crystal	symmetry	system	theory	remark	result	lab value
orthorhombic NiB	No. 63	-	rev-vdW-DF2	-	near-Fermi-level density of states (DOS, window half-width ≈ 0.2 eV) 0.296 states/eV per atom; average Fermi velocity 4.428 10⁵ m/s	-
cubic TiMo	No. 221	-	r2SCAN	-	near-Fermi-level density of states (DOS, window half-width ≈ 0.2 eV) 1.723 states/eV per atom; average Fermi velocity 4.233 10⁵ m/s; orientationally averaged unscreened plasma frequency 8.538 eV; ρ0λ averaged over transport directions 3.672 10⁻¹⁶ Ω m²	-
B2 IrAl	Pm-3m	at 10 GPa	MS2	doubtful	near-Fermi-level density of states (DOS, window half-width ≈ 0.2 eV) 0.220 states/eV per atom	-
fluorite-type CoSi2	Fm-3m	+1.5% uniaxial strain along [001]	PBEsol	-	near-Fermi-level density of states (DOS, window half-width ≈ 0.2 eV) 0.342 states/eV per atom; average Fermi velocity 7.459 10⁵ m/s; orientationally averaged unscreened plasma frequency 6.428 eV; in-plane Drude plasma frequency 6.384 eV; unscreened plasma frequency along c 6.515 eV; ρ0λ averaged over transport directions 9.285 10⁻¹⁶ Ω m²	unstrained CoSi2 (Fm-3m): plasma energy 5.8 eV (optical)
AuCu3-type YIn3	Pm-3m	-4.5% biaxial strain in the (001) plane, other dimensions held	PBE	-	near-Fermi-level density of states (DOS, window half-width ≈ 0.2 eV) 0.456 states/eV per atom; E_strain 59.48 meV/atom; average in-plane stress (tensile positive) -7.839 GPa	-
W2AgPt	Pmm2	-	r2SCAN	-	near-Fermi-level density of states (DOS, window half-width ≈ 0.2 eV) 0.488 states/eV per atom; average Fermi velocity 4.384 10⁵ m/s; G_Hill 86.21 GPa; E_Hill 233.0 GPa; orientationally averaged unscreened plasma frequency 4.696 eV; ρ0λ averaged over transport directions 12.89 10⁻¹⁶ Ω m²	-
hexagonal TaMoN2	No. 187	-	r2SCAN	-	near-Fermi-level density of states (DOS, window half-width ≈ 0.2 eV) 0.359 states/eV per atom	-
TiWC	I-4m2	-	PBE	-	near-Fermi-level density of states (DOS, window half-width ≈ 0.2 eV) 0.575 states/eV per atom	-
orthorhombic Pt2GeSi	No. 25	fixed Ni2GeSi cell	PBE	-	near-Fermi-level density of states (DOS, window half-width ≈ 0.2 eV) 0.107 states/eV per atom	-
trigonal CdZn2Sb2	No. 164	-	revTPSS	-	near-Fermi-level density of states (DOS, window half-width ≈ 0.2 eV) 0.246 states/eV per atom	-
tetragonal AgAl4	No. 139	-	PBEsol	-	near-Fermi-level density of states (DOS, window half-width ≈ 0.2 eV) 0.331 states/eV per atom; orientationally averaged unscreened plasma frequency 9.099 eV; in-plane Drude plasma frequency 9.787 eV; unscreened plasma frequency along c 7.539 eV; ρ0λ averaged over transport directions 7.424 10⁻¹⁶ Ω m²; product of resistivity and electron mean free path in the ab plane 6.563 10⁻¹⁶ Ω m²	-
hexagonal TaP	No. 187	fixed MoP cell	PBE	-	near-Fermi-level density of states (DOS, window half-width ≈ 0.2 eV) 0.151 states/eV per atom; average Fermi velocity 4.627 10⁵ m/s	-
Ag	-	[001], [110] shear strain component = +4.5%	SCC-DFTB (tight binding)	-	near-Fermi-level density of states (DOS, window half-width ≈ 0.2 eV) 0.334 states/eV per atom; average Fermi velocity 11.71 10⁵ m/s; E_strain 0.975 meV/atom; stress in shear 0.822 GPa	-
rhombohedral Sb	R-3m	at 2 GPa	PBEsol+D3	doubtful	near-Fermi-level density of states (DOS, window half-width ≈ 0.2 eV) 0.116 states/eV per atom	-
hcp Zn	No. 194	+4.5% (11-20) biaxial strain	LDA	-	near-Fermi-level density of states (DOS, window half-width ≈ 0.2 eV) 0.239 states/eV per atom; average Fermi velocity 12.95 10⁵ m/s; E_strain 32.35 meV/atom; average in-plane stress (tensile positive) 6.979 GPa	-
Pt3Zn	Pm-3m	on the lattice of Pt3Sn	PW91	-	near-Fermi-level density of states (DOS, window half-width ≈ 0.2 eV) 0.992 states/eV per atom; average Fermi velocity 3.982 10⁵ m/s	-
trigonal WMo2	No. 164	-	r2SCAN	-	near-Fermi-level density of states (DOS, window half-width ≈ 0.2 eV) 0.502 states/eV per atom; average Fermi velocity 7.976 10⁵ m/s; orientationally averaged unscreened plasma frequency 7.896 eV; in-plane Drude plasma frequency 7.806 eV; unscreened plasma frequency along c 8.072 eV; ρ0λ averaged over transport directions 7.363 10⁻¹⁶ Ω m²	-
tetragonal RuCoSi2	No. 123	fixed RuCoAl2 cell	SCAN	-	near-Fermi-level density of states (DOS, window half-width ≈ 0.2 eV) 0.538 states/eV per atom; average Fermi velocity 3.478 10⁵ m/s	-
tetragonal TaAl3	No. 139	fixed VAl3 cell	PW91	-	near-Fermi-level density of states (DOS, window half-width ≈ 0.2 eV) 0.131 states/eV per atom	-
trigonal Ti2ZrC3	No. 164	-	r2SCAN	-	near-Fermi-level density of states (DOS, window half-width ≈ 0.2 eV) 0.133 states/eV per atom; orientationally averaged unscreened plasma frequency 3.678 eV; in-plane Drude plasma frequency 3.622 eV; unscreened plasma frequency along c 3.788 eV; ρ0λ averaged over transport directions 24.93 10⁻¹⁶ Ω m²; product of resistivity and electron mean free path in the ab plane 26.13 10⁻¹⁶ Ω m²	-
tetragonal Ru2Al3	No. 139	-	r2SCAN	doubtful	near-Fermi-level density of states (DOS, window half-width ≈ 0.2 eV) 0.237 states/eV per atom	-
tetragonal RuRhNiAl3	No. 99	-	rSCAN	-	near-Fermi-level density of states (DOS, window half-width ≈ 0.2 eV) 0.248 states/eV per atom	-
rhombohedral HfSeTe	No. 160	-	LDA	doubtful	near-Fermi-level density of states (DOS, window half-width ≈ 0.2 eV) 0.330 states/eV per atom	-
rock-salt ScS	Fm-3m	at 8 GPa	PBEsol	-	near-Fermi-level density of states (DOS, window half-width ≈ 0.2 eV) 0.460 states/eV per atom; average Fermi velocity 8.077 10⁵ m/s; orientationally averaged unscreened plasma frequency 7.152 eV; ρ0λ averaged over transport directions 8.180 10⁻¹⁶ Ω m²	-